[r2SCAN] amorphous ternary oxide containing indium and gallium in a mole ratio of 1 to 5, Ga atom (bonded to 5 O; 2.81 Å from the defect) at an O vacancy (charge +2; the missing O was bonded to 1 In and 2 Ga; nearest metals Ga at 2.2 Å, Ga at 2.4 Å, Ga at 2.8 Å, Ga at 2.8 Å and In at 2.9 Å) (remark: such values missed their lab check; a learned potential made the glass): nuclear quadrupole coupling constant C_Q of ⁷¹Ga = 9.5 MHz, asymmetry ηQ of the quadrupole coupling tensor = 0.77
[r2SCAN+rVV10] an adatom of Ti on free-standing monolayer SnSe (puckered) (remark: the same atoms are lower as another defect; an unsure charge correction; such values missed their lab check): (+2/+1) double donor level above the valence band = 0.29 eV, (+2/+1) double donor level below the conduction band = 1.10 eV, (+2/+1) transition level referenced to vacuum = -4.37 eV, (-1/-2) double acceptor level above the valence band = 1.45 eV, (-1/-2) double acceptor level below the conduction band = -0.06 eV, (-1/-2) transition level referenced to vacuum = -3.21 eV
[HSE06-D3(BJ)//r2SCAN+rVV10] α-cristobalite SiO2(101) with 4.9 Q3 silanols (single Si-OH) per nm², reaction O-H* + Ni(iPr-amd)2 → O-Ni(iPr-amd)* + HiPr-amd (first ligand exchange; iPr-amd = N,N'-diisopropylacetamidinato), surface supercell of 1.63 nm² (remark: not checked against measurements): binding energy before reaction (negative if bound) = -1.37 eV, reaction energy after desorption of the gaseous product, relative to the separated reactants = -0.46 eV, best-site reaction energy including product desorption, from separated reactants to separated products (best of the sites found) = -0.71 eV
[HSE06 on r2SCAN geometries] MgZnO2, Pmc2₁ phase, with 6.25% of Mg replaced by Sn (1.3 × 10^21 cm^-3), non-SOC calculation, ordered alloy host at its undoped r2SCAN lattice constants, periodic neutral impurity array (remark: not checked against measurements): doped-to-undoped conduction band velocity ratio at the filling level for one electron per dopant, corrected for supercell band folding = 0.82, spectral weight of the unfolded conduction band at the hypothetical EF for n = N_dopant = 73 %, Sn-projected weight of the conduction band at the EF expected for one electron per dopant = 7.2 %, projected weight of the undoped conduction band on the atom to be replaced, at the level one electron per dopant would reach = 0.6 %